The reaction (O)2Al(OiPr)* + H2O → (O)2Al(OH)* + iPrOH (co-reactant's ligand exchange; following O-H* + AlMe2(OiPr) → O-AlMe(OiPr)* + CH4 and then O-H* + O-AlMe(OiPr)* → (O)2Al(OiPr)* + CH4; the grafted Al is bonded to two O, one OH and one Si of the surface) on amorphous SiO₂ surface with 4.1 OH groups per square nanometer (1.45 nm² cell) was studied in rev-vdW-DF2//r2SCAN+rVV10 (remark: not checked against measurements; includes a rearrangement of the surface; one patch of a glass that a learned potential made), where its adsorption energy E_ads of the reactant (negative = exothermic) equals -1.20 eV.